Calculations on Ba3Sr3PbSnO2 [P-4m2] with PBE+D3 yield a Sr6PbSnO2–Ba6PbSnO2 mixing energy (P4/mmm endmembers as reference) of 21.49 meV atom⁻¹.